bare Co(0001) slab, surface Co atom (bonded to 9 Co, and to N of the adsorbate; 0.1 Å above the adsorbate-free surface's top heavy atom; one of 3 alike) beside the adsorbed product of the step NMe2* → NMe* + CH3* (earlier: NMe2 is adsorbed alone), adsorbed at a surface density of 1.19 × 10¹⁴ per cm²; r²SCAN ΔSCF on r²SCAN+rVV10 geometries (remark: its lab check passed, but had no case like this; the product may have lower forms; about the mean of a spin-split line); Co 2p3/2 BE shift from the substrate signal: 0.02 eV; Co 2p3/2 core-level shift excluding final-state screening, relative to the same line of the substrate: 0.05 eV; screening component of the substrate-referenced cobalt 2p3/2 binding-energy shift: -0.03 eV
adsorbate-free CoSi2(111) cut to expose an intact Si-Co-Si sandwich layer, surface Co atom (bonded to 7 Si, and to Cl of the adsorbate; 0.4 Å below the adsorbate-free surface's top heavy atom) beside intact adsorbed WOCl4, adsorbed at a surface density of 0.91 × 10¹⁴ per cm²; r²SCAN ΔSCF on r²SCAN+rVV10 geometries (remark: its lab check passed, but had no case like this; partly dissociated, with a bond stretched by over 18%; at best metastable, as a reacted form is lower); Co 2p3/2 BE shift from the substrate signal: -0.27 eV; Co 2p3/2 core-level shift excluding final-state screening, relative to the same line of the substrate: -0.03 eV; screening component of the substrate-referenced cobalt 2p3/2 binding-energy shift: -0.24 eV